First-principles data

Calculations on the (101) surface of CuO (P42/mmc) (10.1 Å film) with vdW-DF-cx yield a WF of 5.5 eV. Experiment gives CuO (C2/c) a work function of 5.34 eV (photoelectric threshold of semiconductor, surface possibly not fully clean).
With PBE, we obtain for a (001) slab of lanthanum orthoniobate (LaNbO4) (No. 88) (film thickness 8.6 Å) (remark: doubtful: it includes the strain energy of another functional's geometry) a surface energy of 0.6 J/m².